Simulation summary

Si0.5Ge0.5(100)-(2×1):Cl with one Cl per dimer atom, surface Ge atom (bonded to Cl and 2 Ge, and to F of the adsorbate; 2.1 Å below the adsorbate-free surface's top heavy atom) beside reacted XeF2 (split into Xe (with no bond to the surface), F (on Ge and Si) and F (on Si)), coverage 0.82 per nm² by PBEsol ΔSCF on r²SCAN+rVV10 geometries (remark: its lab check passed, but had no case like this; one random arrangement of the alloy; a 3p hole stands in for the 3d one; other products may be lower) => Ge 3d5/2 core-level binding energy (CLBE, from the surface's pre-adsorption vacuum level, aligned to one measured peak) 36.51 eV, Ge 3d5/2 chemical shift referenced to the substrate's own Ge 3d5/2 line 1.55 eV
bare Ge(100), with buckled dimers (p(2×2)), surface Ge atom (bonded to 3 Ge, and to Ge of the adsorbate; 0.4 Å below the adsorbate-free surface's top heavy atom) beside reacted GeCl4 (split into Cl2Ge (on Ge) and 2 × Cl (on Ge)), coverage 0.78 per nm² by r²SCAN ΔSCF on r²SCAN+rVV10 geometries (remark: its lab check passed, but had no case like this; a 3p hole stands in for the 3d one; other products may be lower) => Ge 3d5/2 core-level binding energy (CLBE, from the surface's pre-adsorption vacuum level, aligned to one measured peak) 33.74 eV, Ge 3d5/2 chemical shift referenced to the substrate's own Ge 3d5/2 line -0.06 eV, initial-state contribution to the substrate-referenced germanium 3d5/2 binding-energy shift -0.08 eV, ΔBE_final(Ge 3d5/2) vs. substrate peak 0.02 eV